[r2SCAN meta-GGA] Ho3AlC3 (space group Pnma), (102) surface (remark: perhaps lowered by a distortion): specific surface energy = 1.6 J/m²
[r2SCAN+U] Mg2MnF6 (space group P42/mnm), (103) surface: specific surface energy = 0.8 J/m²
[r2SCAN meta-GGA] MnRu3(0001) slab (space group P6_3/mmc): specific surface energy = 2.4 J/m²
[r2SCAN meta-GGA] Nb4GaC2 (space group P63/mmc), (20-23) surface: specific surface energy = 2.6 J/m²
[r2SCAN meta-GGA] CaLa2Bi2(110) slab (space group P4/mbm): specific surface energy = 0.7 J/m²
[r2SCAN+rVV10] kesterite Cu2ZnSiTe4(101) slab: specific surface energy = 0.5 J/m²
[r2SCAN meta-GGA] TiVN(011) slab (space group Pmn2_1): specific surface energy = 2.8 J/m²
[r2SCAN meta-GGA] Ti3ZnN (space group Cmcm), (001) surface: specific surface energy = 2.1 J/m²
[r2SCAN meta-GGA] V8Co(210) slab (space group I4/mmm): specific surface energy = 2.9 J/m²
[r2SCAN meta-GGA] YNiSb(100) slab (space group F-43m), without spin polarization (remark: may be polar): specific surface energy = 1.3 J/m²
[r2SCAN meta-GGA] LaCo4B(10-13) slab (space group P6/mmm): specific surface energy = 1.9 J/m²
[r2SCAN meta-GGA] ScHf5N6(131) slab (space group C2/m): specific surface energy = 1.7 J/m²
[r2SCAN meta-GGA] CaBe2As2(10-11) slab (space group P-3m1): specific surface energy = 0.5 J/m²
[r2SCAN meta-GGA] Ba6ZrO8(111) slab (space group Fm-3m): specific surface energy = 0.7 J/m²
[r2SCAN meta-GGA] MnCoSi2 (space group P21), (012) surface: specific surface energy = 1.9 J/m²
[r2SCAN meta-GGA] AlSb(210) slab: specific surface energy = 0.9 J/m²
[r2SCAN meta-GGA] SrCaAl4O8(110) slab (space group P2_1): specific surface energy = 1.4 J/m²
[r2SCAN+rVV10] B4C(31-1) slab (space group Cm) (remark: may be polar): specific surface energy = 3.5 J/m²
[r2SCAN meta-GGA] MnAl3 (space group P42/mnm), (212) surface: specific surface energy = 1.5 J/m²
[r2SCAN meta-GGA] δ-AuSn(21-30) slab: specific surface energy = 0.7 J/m²
[r2SCAN+D4] CS2O3F2(10-13) slab (space group P3_121) (remark: perhaps lowered by a distortion): specific surface energy = 0.2 J/m²
[r2SCAN meta-GGA] Ni2GaAs(210) slab (space group P2_1/c), without spin polarization: specific surface energy = 1.2 J/m²
[r2SCAN meta-GGA] tetragonal PdO(100) slab (space group P4_2/mmc): specific surface energy = 1.3 J/m²
[DFT (PBEsol)] Ti3Zn2N(221) slab (space group P4_132): specific surface energy = 2.2 J/m²